An H atom (neighbours Ga at 1.65 Å (which has 4 O), Zn at 1.70 Å (4 O); nearest O at 2.36 and 2.51 Å) at interstitial H (charge -1; as H on metal; nearest metals Ga at 1.7 Å, Zn at 1.7 Å, Zn at 2.8 Å, Ga at 3.1 Å and Zn at 3.2 Å) in amorphous InGaZnO4 was studied in r²SCAN (remark: such values missed their lab check, which had only other elements; a learned potential made the glass; usually not the lowest form at this charge), where its nuclear quadrupole coupling constant C_Q of ²H equals 0.073 MHz and its EFG asymmetry parameter η equals 0.28.